Calculated properties

Calculations on CsCl-type caesium hydride(110) surface (film thickness 15.8 Å) with WC (remark: doubtful: it includes the strain energy of another functional's geometry) yield a γ_surf of 0.18 J m-2.
Calculations on Fr2Se3(110) surface (Cmc2_1) (film thickness 13.0 Å) with DFT-r2SCAN yield a γ_surf of 0.14 J m-2.
Calculations on AuIn2La3Mg3(10-10) surface (P-62m) (film thickness 6.6 Å) with DFT-r2SCAN yield a γ_surf of 1.05 J m-2.
With r²SCAN+SOC, we obtain for CdHgMg2Se4(11-20) surface (P3m1) (film thickness 8.6 Å) (remark: doubtful: it includes the strain energy of another functional's geometry) a γ_surf of 0.36 J m-2.